Task: estimate the r²SCAN+rVV10 + transition-state theory with a kT/h prefactor result for a •O=Hf2 center near the interface of a-HfO<sub>2</sub> with single-layer WSe<sub>2</sub> (1.2 Å into the amorphous HfO2 from interface 2, total charge 0, reaction: O-H → bare O + H on a nearby anion) (remark: one path at one site in one model; not checked against measurements).
Answer: log10 of the ZPE-corrected forward rate constant in s⁻¹ at 125 °C 9.5 and log10 of the ZPE-corrected forward rate constant in s⁻¹ at 400 °C 11.1

Q: What does r²SCAN+rVV10 + transition-state theory with a kT/h prefactor give for regular Si–Si bond near the Si(001)/Si<sub>4</sub>O<sub>5</sub>N<sub>2</sub> interface (1.0 Å into the Si from interface 1, total charge 0, reaction: Si-Si + HF → Si-F + H-Si) (remark: one path at one site in one model; not checked against measurements)?
A: The log10 of the ZPE-corrected forward rate constant in s⁻¹ at 125 °C is -1.9, the log10 of the ZPE-corrected forward rate constant in s⁻¹ at 400 °C is 4.4, the base-10 logarithm of the reverse rate constant (s⁻¹) including zero-point energy at 125 °C is -9.7 and the base-10 logarithm of the reverse rate constant (s⁻¹) including zero-point energy at 400 °C is -0.2.

Task: estimate the HSE06 + transition-state theory with a kT/h prefactor result for an O vacancy near the interface of amorphous Al<sub>2</sub>O<sub>3</sub> on bixbyite In<sub>2</sub>O<sub>3</sub>(001) (5.2 Å into the amorphous Al2O3 from interface 1, total charge +1, reaction: H in the O vacancy → the vacancy + H on a nearby anion) (remark: one path at one site in one model; may include a change elsewhere in the stack; not checked against measurements).
Answer: log10 of the ZPE-corrected forward rate constant in s⁻¹ at 125 °C -16.7 and log10 of the ZPE-corrected forward rate constant in s⁻¹ at 400 °C -4.4

Q: What does HISS + transition-state theory with a kT/h prefactor give for an interfacial Si dangling bond with two Si and one O neighbours at SiO<sub>2</sub> on Si<sub>0.75</sub>Ge<sub>0.25</sub>(001) coherently strained to Si (0.7 Å into the Si0.75Ge0.25 from interface 2, total charge 0, reaction: Si• + HF → Si-F + H) (remark: one path at one site in one model; the released atom ends up bonded, not free; not checked against measurements)?
A: The log10 of the ZPE-corrected forward rate constant in s⁻¹ at 125 °C is 2.0, the log10 of the ZPE-corrected forward rate constant in s⁻¹ at 400 °C is 6.7, the base-10 logarithm of the reverse rate constant (s⁻¹) including zero-point energy at 125 °C is -8.7 and the base-10 logarithm of the reverse rate constant (s⁻¹) including zero-point energy at 400 °C is 0.4.

Task: estimate the HISS + transition-state theory with a kT/h prefactor result for a Si dangling bond (backed by two C and one N) near the interface of nitrided SiO2 on 4H-SiC(11-20) (0.6 Å into the 4H-SiC from interface 1, total charge 0, reaction: Si-H + HF → Si-F + H2) (remark: one path at one site in one model; an end point may not be fully relaxed; not checked against measurements).
Answer: log10 of the ZPE-corrected forward rate constant in s⁻¹ at 125 °C -3.1 and log10 of the ZPE-corrected forward rate constant in s⁻¹ at 400 °C 3.6

Task: estimate the HSE06 + transition-state theory with a kT/h prefactor result for a Si dangling bond (backed by two Si and one O) near the interface of HfO2/SiO2 on Si(001) (0.5 Å into the Si from interface 4, the lower (001) face of Si against SiO2, total charge 0, reaction: Si-H + NH3 → Si-NH2 + H2) (remark: one path at one site in one model; the molecule starts bonded to another atom; not checked against measurements).
Answer: log10 of the ZPE-corrected forward rate constant in s⁻¹ at 125 °C -18.4 and log10 of the ZPE-corrected forward rate constant in s⁻¹ at 400 °C -5.4

Q: What does HSE06 + transition-state theory with a kT/h prefactor give for a Si dangling bond (backed by three O) near the interface of SiO2 on Si(001) under 1.5% biaxial tension (3.6 Å into the amorphous SiO2 from interface 2, total charge 0, reaction: Si• + H2 → Si-H + H) (remark: one path at one site in one model; this method missed its lab check)?
A: The log10 of the ZPE-corrected forward rate constant in s⁻¹ at 125 °C is 8.5 and the log10 of the ZPE-corrected forward rate constant in s⁻¹ at 400 °C is 10.5.

Q: What does HSE06 + transition-state theory with a kT/h prefactor give for an O vacancy near the o-Hf<sub>0.5</sub>Zr<sub>0.5</sub>O<sub>2</sub>(100)/a-SiO<sub>2</sub> interface (0.7 Å into the orthorhombic Hf0.5Zr0.5O2 from interface 1, total charge +2, reaction: H in the O vacancy + H on a nearby anion → the vacancy + H2) (remark: one path at one site in one model; not checked against measurements)?
A: The log10 of the ZPE-corrected forward rate constant in s⁻¹ at 125 °C is 0.2, the log10 of the ZPE-corrected forward rate constant in s⁻¹ at 400 °C is 5.6, the base-10 logarithm of the reverse rate constant (s⁻¹) including zero-point energy at 125 °C is 10.5 and the base-10 logarithm of the reverse rate constant (s⁻¹) including zero-point energy at 400 °C is 11.7.

Q: What does HISS + transition-state theory with a kT/h prefactor give for O-vacancy defect near the interface of an amorphous HfO<sub>2</sub> film on amorphous InGaZnO<sub>4</sub> (2.6 Å into the amorphous InGaZnO4 from interface 2, total charge 0, reaction: the O vacancy + H2 → 2 H on its cations) (remark: one path at one site in one model; not checked against measurements)?
A: The log10 of the ZPE-corrected forward rate constant in s⁻¹ at 125 °C is 6.6, the log10 of the ZPE-corrected forward rate constant in s⁻¹ at 400 °C is 9.4, the base-10 logarithm of the reverse rate constant (s⁻¹) including zero-point energy at 125 °C is -3.8 and the base-10 logarithm of the reverse rate constant (s⁻¹) including zero-point energy at 400 °C is 3.3.

Q: What does HISS + transition-state theory with a kT/h prefactor give for O-vacancy defect near the interface of an amorphous ZrO<sub>2</sub> film on amorphous Al<sub>2</sub>O<sub>3</sub> (0.1 Å into the amorphous Al2O3 from interface 1, total charge +2, reaction: H in the O vacancy + H on a nearby anion → the vacancy + H2) (remark: one path at one site in one model; not checked against measurements)?
A: The log10 of the ZPE-corrected forward rate constant in s⁻¹ at 125 °C is -3.1, the log10 of the ZPE-corrected forward rate constant in s⁻¹ at 400 °C is 3.7, the base-10 logarithm of the reverse rate constant (s⁻¹) including zero-point energy at 125 °C is 7.5 and the base-10 logarithm of the reverse rate constant (s⁻¹) including zero-point energy at 400 °C is 10.0.

Q: What does HSE06 + transition-state theory with a kT/h prefactor give for O-vacancy defect near the interface of an amorphous Al<sub>2</sub>O<sub>3</sub> film on amorphous InGa<sub>3</sub>Zn<sub>2</sub>O<sub>8</sub> (0.8 Å into the amorphous InGa3Zn2O8 from interface 2, total charge +2, reaction: H in the O vacancy + H on a nearby anion → the vacancy + H2) (remark: one path at one site in one model; the reactants have a lower arrangement; not checked against measurements)?
A: The log10 of the ZPE-corrected forward rate constant in s⁻¹ at 125 °C is 5.8 and the log10 of the ZPE-corrected forward rate constant in s⁻¹ at 400 °C is 8.9.

Task: estimate the r²SCAN + transition-state theory with a kT/h prefactor result for O-vacancy defect near the interface of an amorphous HfO<sub>2</sub> film on amorphous In<sub>3</sub>GaZn<sub>2</sub>O<sub>8</sub> (6.3 Å into the amorphous In3GaZn2O8 from interface 2, total charge +2, reaction: H in the O vacancy + H on a nearby anion → the vacancy + H2) (remark: one path at one site in one model; not checked against measurements).
Answer: log10 of the ZPE-corrected forward rate constant in s⁻¹ at 125 °C -3.7 and log10 of the ZPE-corrected forward rate constant in s⁻¹ at 400 °C 3.3

Q: What does r²SCAN + transition-state theory with a kT/h prefactor give for a regular Si-O bond near the interface of HfO2/SiO2 on Si0.75Ge0.25(001) strained to Si (0.5 Å into the amorphous SiO2 from interface 1, the upper (001) face of Si0.75Ge0.25 against SiO2, total charge 0, reaction: Si-O + HF → Si-F + H-O) (remark: one path at one site in one model; not checked against measurements)?
A: The log10 of the ZPE-corrected forward rate constant in s⁻¹ at 125 °C is 1.7, the log10 of the ZPE-corrected forward rate constant in s⁻¹ at 400 °C is 6.5, the base-10 logarithm of the reverse rate constant (s⁻¹) including zero-point energy at 125 °C is 4.0 and the base-10 logarithm of the reverse rate constant (s⁻¹) including zero-point energy at 400 °C is 7.9.

Q: What does r²SCAN + transition-state theory with a kT/h prefactor give for a threefold-coordinated Si atom with one dangling bond and three Si neighbours, near the interface between HfO<sub>2</sub> and Si(001) (0.6 Å into the Si from interface 1, the upper (001) face of Si against HfO2, total charge 0, reaction: among the atoms of Si• + HF, a step that breaks Si-Si, Hf-F and O-H and forms Si-F, Si-H and O-Hf) (remark: one path at one site in one model; a more direct path may be much lower; an end point may not be fully relaxed; more than one step, with one saddle converged; not checked against measurements)?
A: The log10 of the ZPE-corrected forward rate constant in s⁻¹ at 125 °C is -4.2 and the log10 of the ZPE-corrected forward rate constant in s⁻¹ at 400 °C is 3.0.

Task: estimate the HISS + transition-state theory with a kT/h prefactor result for a regular O atom near the interface of amorphous Al2O3 on ZnO(11-20) (3.5 Å into the amorphous Al2O3 from interface 2, total charge +1, reaction: O-H → H on another O, sought towards the channel's middle) (remark: one path at one site in one model; the bonds that change differ from those named; not checked against measurements).
Answer: log10 of the ZPE-corrected forward rate constant in s⁻¹ at 125 °C 9.7, log10 of the ZPE-corrected forward rate constant in s⁻¹ at 400 °C 11.2, base-10 logarithm of the reverse rate constant (s⁻¹) including zero-point energy at 125 °C -1.0 and base-10 logarithm of the reverse rate constant (s⁻¹) including zero-point energy at 400 °C 4.9

Task: estimate the HSE06 + transition-state theory with a kT/h prefactor result for N vacancy close to the GaN(0001)/Al<sub>2</sub>O<sub>3</sub> interface (1.5 Å into the GaN from interface 1, the Ga face, (0001), of GaN against Al2O3, total charge +1, reaction: the N vacancy + H2 → 2 H on its cations) (remark: one path at one site in one model; not checked against measurements).
Answer: log10 of the ZPE-corrected forward rate constant in s⁻¹ at 125 °C 3.1, log10 of the ZPE-corrected forward rate constant in s⁻¹ at 400 °C 7.4, base-10 logarithm of the reverse rate constant (s⁻¹) including zero-point energy at 125 °C -9.5 and base-10 logarithm of the reverse rate constant (s⁻¹) including zero-point energy at 400 °C -0.1